Crystal  Space group  Functional  Remark  Result
Ca₂Pd₂Pt₄P  I4/mmm  r2SCAN  -  volume 17.4 Å³ per atom
VMnAl  I4mm  r2SCAN  -  resistivity times mean free path along worst axis 353 ×10⁻¹⁶ Ω m²
PbMnCl₆  C2/c  r2SCAN+U+rVV10  -  nearest neighbours (Mn–Cl) 2.28 Å; nearest neighbours (Pb–Cl) 2.87 Å
SrMg₃Ir  Pm3̄m  r2SCAN  -  states at the Fermi level 0.46 per eV per atom
RhPtGaAl  P4mm  r2SCAN  -  states at Fermi level with spin-orbit coupling 0.39 per eV per atom
Nb₁₂ZnIn₃  Pmmm  r2SCAN  -  electrons per atom (filled shells, Nb 4d) 4.3; band centre from the Fermi level (filled shells, Nb 4d) -1.79 eV; electrons per atom (filled shells, Zn 3d) 9.9; band centre from the Fermi level (filled shells, Zn 3d) -7.02 eV; electrons per atom (filled shells, In 5s) 1.0; band centre from the Fermi level (filled shells, In 5s) -6.55 eV
CePt2Ge2  P4/nmm  r2SCAN  -  largest spin moment within a sphere 0.95 μB
Tl₃PmBi₂S₆  C2/m  HSE06  4f levels left out  calculated least direct gap 1.96 eV
Sc₄MgCo₃  P4/mmm  r2SCAN  -  colour CIELAB (L*) 74; colour CIELAB (a*) -1; colour CIELAB (b*) -3; colour CIELAB (C*) 3
K4CaPu3O12  Im-3m  r2SCAN+U  -  net magnetic moment 0.30 μB per atom
BaNiRuO₆  C2  r2SCAN+U  -  hole mass (at 4° from the normal to the bc plane) 4.0 m_e; hole mass (at 4° from c) 20 m_e; hole mass (along b) 21 m_e
NiTeS₂  R3̄m  r2SCAN  -  net magnetic moment 0.00 μB per atom
Sc₄InS₂  Cmcm  r2SCAN  -  reflectance (450 nm) 40 %; reflectance (550 nm) 49 %; reflectance (633 nm) 50 %; reflectance (650 nm) 50 %
Ta₅Mo₄Zn  P4/mmm  r2SCAN  -  mean interband ε2 from 800 to 2500 nm 49
La3Pd6Ag2  Im-3m  r2SCAN  -  interband ε2 (0.5 eV) 34; interband ε2 (0.75 eV) 44; interband ε2 (1 eV) 39; interband ε2 (1.25 eV) 24; interband ε2 (1.5 eV) 23; interband ε2 (2 eV) 21
ordered Hf₀.₂₅Zr₀.₇₅O₂  P1  HSE06  -  calculated band gap 5.54 eV